Calculated properties

Compound	Space group	System	Functional	Surface energy γ [J m-2]
orthorhombic BaGa2Al4	Cmmm, #65	(110)-oriented surface, slab thickness = 8.6 Å	PBEsol	0.78
rhombohedral IrNi	R-3m, #166	(10-10)-oriented surface, slab thickness = 5.3 Å	r2SCAN	2.63
orthorhombic Sc6ZnAl5	Cmmm, #65	(010)-oriented surface, slab thickness = 14.2 Å	r2SCAN+D3(BJ)	1.63
hexagonal MnPt3	P63/mmc, #194	(0001)-oriented surface, slab thickness = 6.7 Å	CHGNet 0.3.0 (machine-learned potential)	0.77